Simulation summary

Ni₀.₇₃₃Rh₀.₂₆₇Al (space group Pm3̄m), random mixed crystal by r2SCAN => average nickel–aluminum nearest-neighbour (NN) separation 2.50 Å, average rhodium–aluminum nearest-neighbour (NN) separation 2.54 Å
(Ni₀.₇₅Mg₀.₂₅)₂GeO₄ (space group Fd3̄m), random mixed crystal by r2SCAN+U => average nickel–oxygen nearest-neighbour (NN) separation 2.06 Å, average magnesium–oxygen nearest-neighbour (NN) separation 2.06 Å
Zn₀.₇₅Mg₀.₂₅Al₂O₄ (space group Fd3̄m), random mixed crystal by r2SCAN => average zinc–oxygen nearest-neighbour (NN) separation 1.95 Å, average magnesium–oxygen nearest-neighbour (NN) separation 1.94 Å
CdSSe (11.4% Se) (space group P6₃mc), random mixed crystal by r2SCAN+rVV10 => average cadmium–sulfur nearest-neighbour (NN) separation 2.54 Å, average cadmium–selenium nearest-neighbour (NN) separation 2.63 Å
Mg₀.₁Zn₀.₉SiAs₂ (space group I4̄2d), random mixed crystal by r2SCAN => average magnesium–arsenic nearest-neighbour (NN) separation 2.56 Å, average zinc–arsenic nearest-neighbour (NN) separation 2.45 Å
Cu2Cd0.125Zn0.875GeS4 (space group Pmn21), random alloy by r2SCAN => average cadmium–sulfur nearest-neighbour (NN) separation 2.52 Å, average zinc–sulfur nearest-neighbour (NN) separation 2.35 Å
CdMgSe (25% Cd) (space group P6₃mc), random mixed crystal by r2SCAN+rVV10 => average cadmium–selenium nearest-neighbour (NN) separation 2.64 Å, average magnesium–selenium nearest-neighbour (NN) separation 2.57 Å
CuGa(Te₀.₃₇₅Se₀.₆₂₅)₂ (space group I4̄2d), random mixed crystal by r2SCAN+rVV10 => average copper–tellurium nearest-neighbour (NN) separation 2.54 Å, average copper–selenium nearest-neighbour (NN) separation 2.41 Å, average gallium–tellurium nearest-neighbour (NN) separation 2.60 Å, average gallium–selenium nearest-neighbour (NN) separation 2.45 Å
NiPt₀.₂₅Fe₀.₇₅ (space group P4/mmm), random mixed crystal by r2SCAN => average nickel–platinum nearest-neighbour (NN) separation 2.57 Å, average nickel–iron nearest-neighbour (NN) separation 2.54 Å, mean nearest-neighbour Pt–Pt distance 2.70 Å, average platinum–iron nearest-neighbour (NN) separation 2.56 Å, mean nearest-neighbour Fe–Fe distance 2.54 Å
(La₀.₃₇₅Gd₀.₆₂₅)₂O₃ (space group P3̄m1), random mixed crystal by r2SCAN => average lanthanum–oxygen nearest-neighbour (NN) separation 2.50 Å, average gadolinium–oxygen nearest-neighbour (NN) separation 2.43 Å
Nb1.25Mo0.75O5 (space group C2/c), random alloy by r2SCAN => average niobium–oxygen nearest-neighbour (NN) separation 2.01 Å, average molybdenum–oxygen nearest-neighbour (NN) separation 1.98 Å
Ti₀.₁₀₃Zr₀.₈₉₇S₂ (space group P3̄m1), random mixed crystal by r2SCAN+rVV10 => average titanium–sulfur nearest-neighbour (NN) separation 2.46 Å, average zirconium–sulfur nearest-neighbour (NN) separation 2.56 Å
Sn₀.₇₅₈Si₀.₂₄₂Se₂ (space group P3̄m1), random mixed crystal by r2SCAN+rVV10 => average tin–selenium nearest-neighbour (NN) separation 2.70 Å, average silicon–selenium nearest-neighbour (NN) separation 2.51 Å
Ir1.476Rh0.524P (space group Fm-3m), random alloy by r2SCAN => average iridium–phosphorus nearest-neighbour (NN) separation 2.40 Å, average rhodium–phosphorus nearest-neighbour (NN) separation 2.40 Å
Hf₀.₇₃₃Np₀.₂₆₇N (space group Fm3̄m), random mixed crystal by r2SCAN => average hafnium–nitrogen nearest-neighbour (NN) separation 2.29 Å, average neptunium–nitrogen nearest-neighbour (NN) separation 2.40 Å
CdGe₀.₇₅Si₀.₂₅As₂ (space group I4̄2d), random mixed crystal by r2SCAN+rVV10 => average germanium–arsenic nearest-neighbour (NN) separation 2.43 Å, average silicon–arsenic nearest-neighbour (NN) separation 2.36 Å
Cu₂Zn₀.₅Mg₀.₅SiS₄ (space group Pmn2₁), random mixed crystal by r2SCAN => average zinc–sulfur nearest-neighbour (NN) separation 2.36 Å, average magnesium–sulfur nearest-neighbour (NN) separation 2.45 Å
Si₀.₉₃₃Tc₀.₀₆₇C (space group F4̄3m), random mixed crystal by r2SCAN => average silicon–carbon nearest-neighbour (NN) separation 1.89 Å, average technetium–carbon nearest-neighbour (NN) separation 2.02 Å
(Ba₀.₉Sr₀.₁)₂CuO₃ (space group Immm), random mixed crystal by r2SCAN => average barium–oxygen nearest-neighbour (NN) separation 2.75 Å, average strontium–oxygen nearest-neighbour (NN) separation 2.67 Å
Ge₀.₆₂₅Fe₀.₃₇₅Se₂ (space group I4̄2d), random mixed crystal by r2SCAN+rVV10 => average germanium–selenium nearest-neighbour (NN) separation 2.37 Å, average iron–selenium nearest-neighbour (NN) separation 2.33 Å
Zr₅Pt₀.₇₅Ir₂.₂₅ (space group P6₃/mcm), random mixed crystal by r2SCAN => average zirconium–platinum nearest-neighbour (NN) separation 2.90 Å, average zirconium–iridium nearest-neighbour (NN) separation 2.87 Å, mean nearest-neighbour Pt–Pt distance 3.18 Å, average platinum–iridium nearest-neighbour (NN) separation 3.22 Å, mean nearest-neighbour Ir–Ir distance 3.22 Å
Y₀.₅Bi₀.₅VO₄ (space group I4₁/amd), random mixed crystal by r2SCAN => average yttrium–oxygen nearest-neighbour (NN) separation 2.38 Å, average bismuth–oxygen nearest-neighbour (NN) separation 2.43 Å
Mg₀.₆₂₅Cu₀.₃₇₅WO₄ (space group P2/c), random mixed crystal by r2SCAN => average magnesium–oxygen nearest-neighbour (NN) separation 2.10 Å, average copper–oxygen nearest-neighbour (NN) separation 2.09 Å
Pt0.857Nb0.143Se2 (space group P-3m1), random alloy by r2SCAN+rVV10 => average platinum–selenium nearest-neighbour (NN) separation 2.52 Å, average niobium–selenium nearest-neighbour (NN) separation 2.63 Å
MgSeS (62.2% S) (space group F4̄3m), random mixed crystal by r2SCAN+rVV10 => average magnesium–selenium nearest-neighbour (NN) separation 2.55 Å, average magnesium–sulfur nearest-neighbour (NN) separation 2.46 Å
Be0.933V0.067Te (space group F-43m), random alloy by r2SCAN => average beryllium–tellurium nearest-neighbour (NN) separation 2.46 Å, average vanadium–tellurium nearest-neighbour (NN) separation 2.67 Å
CoPt₀.₅Sn₀.₅F₆ (space group R3̄), random mixed crystal by r2SCAN+U => average platinum–fluorine nearest-neighbour (NN) separation 1.95 Å, average tin–fluorine nearest-neighbour (NN) separation 1.97 Å
ScS₀.₇₃₃P₀.₂₆₇ (space group Fm3̄m), random mixed crystal by r2SCAN => average scandium–sulfur nearest-neighbour (NN) separation 2.63 Å, average scandium–phosphorus nearest-neighbour (NN) separation 2.59 Å
(Ba₀.₂₅Sr₀.₇₅)₂Nb₅O₉ (space group P4/mmm), random mixed crystal by r2SCAN => average barium–oxygen nearest-neighbour (NN) separation 2.91 Å, average strontium–oxygen nearest-neighbour (NN) separation 2.88 Å
SrIn0.75Y1.25O4 (space group Pnma), random alloy by r2SCAN => average indium–oxygen nearest-neighbour (NN) separation 2.23 Å, average yttrium–oxygen nearest-neighbour (NN) separation 2.28 Å
GaInSb (62.2% Ga) (space group F4̄3m), random mixed crystal by r2SCAN+rVV10 => average gallium–antimony nearest-neighbour (NN) separation 2.66 Å, average indium–antimony nearest-neighbour (NN) separation 2.80 Å
Ni0.5Mg1.5V2O7 (space group P21/c), random alloy by r2SCAN+U => average nickel–oxygen nearest-neighbour (NN) separation 2.06 Å, average magnesium–oxygen nearest-neighbour (NN) separation 2.08 Å